Computed values

GdScO3 perovskite, (001) film, 0% epitaxial strain, P21/m phase, pseudocubic a ≤ b, monodomain, at constant strain and T = 0 K by LDA (remark: not checked against measurements; functionals give different space groups) -> relative permittivity normal to the film between −1 and +1 MV/cm 23.0, P(1 MV/cm) − P(0) along the film normal 1.95 μC/cm2, stored energy density at an out-of-plane field of 1 MV/cm 0.97 J/cm³
the reaction CH3C(CH)CH3* → CH3C(C)CH3* + H* on Mo/N-terminated β-Mo2N(001) by optB88-vdW//rev-vdW-DF2 (remark: the same calculation in rev-vdW-DF2 missed its lab check) -> forward barrier E_a,fwd, referenced to the adsorbed reactant 0.22 eV
gaseous GeH2(SiH3), name: dihydrido(silyl)germanium by binary-encounter-Bethe (BEB) theory on Hartree-Fock orbitals with an ωB97M-V threshold (remark: not checked against measurements) -> electron-impact total ionization cross section (TICS) at 10 eV 0.356 Å², electron-impact total ionization cross section (TICS) at 12 eV 0.821 Å², electron-impact total ionization cross section (TICS) at 15 eV 2.19 Å², electron-impact total ionization cross section (TICS) at 20 eV 4.50 Å², electron-impact total ionization cross section (TICS) at 30 eV 7.44 Å², electron-impact total ionization cross section (TICS) at 50 eV 9.03 Å²
He–Ge pair (neutral atoms, isolated), pair potential normalized to the Coulomb repulsion of the bare nuclei, lowest electronic state obtained by scalar-relativistic r²SCAN (remark: not checked against measurements) -> screening function at an interatomic distance of 0.3 Å 0.175, screening function at an interatomic distance of 0.35 Å 0.140, screening function at an interatomic distance of 0.4 Å 0.115, screening function at an interatomic distance of 0.45 Å 0.0966, screening function at an interatomic distance of 0.5 Å 0.0817, screening function at an interatomic distance of 0.6 Å 0.0585